DFT results

yttrium beryllium iodide (Y₆BeI₁₂) [Pm, #6]; DFT-r2SCAN; calculated density: 4.84 g/cm3; energy relative to competing phases: 165 meV/atom; E_coh: 3.55 eV/atom
vanadium carbide (V₅C₂) [C2/c, #15]; DFT-r2SCAN; calculated density: 6.25 g/cm3; energy relative to competing phases: 42 meV/atom; E_coh: 5.96 eV/atom; density of states at the Fermi level: 0.39 per eV per atom
BiSb [Pmma]; r2SCAN+rVV10; calculated density: 8.29 g/cm3; E_coh: 2.66 eV/atom; density of states at the Fermi level: 0.09 per eV per atom; vs lab value: BiSb (R-3m): density 8.392 g/cm³ (284.15 K, specific gravity of Bi-Sb alloy)
KLaSn₂Te₂O₁₂ [P312, #149]; DFT-r2SCAN; calculated density: 5.26 g/cm3; energy relative to competing phases: 8 meV/atom; E_coh: 4.62 eV/atom
ZrNb₂ intermetallic [Fd3̄m, #227]; r2SCAN+D4; calculated density: 7.65 g/cm3; energy relative to competing phases: 61 meV/atom; density of states at the Fermi level: 1.83 per eV per atom
KSc₂ZrO₂N₂ [R3̄m, #166]; r2SCAN+rVV10; calculated density: 4.63 g/cm3; energy relative to competing phases: 20 meV/atom; E_coh: 6.44 eV/atom; density of states at the Fermi level: 0.12 per eV per atom
Li₂InGa₂Si₂As [P3m1, #156]; r2SCAN+rVV10; calculated density: 4.26 g/cm3; energy relative to competing phases: 79 meV/atom; E_coh: 3.33 eV/atom
Na₅Sr₆Mg₇ intermetallic [P3̄m1, #164]; DFT-r2SCAN; calculated density: 2.10 g/cm3; energy relative to competing phases: 35 meV/atom; E_coh: 1.59 eV/atom; density of states at the Fermi level: 0.75 per eV per atom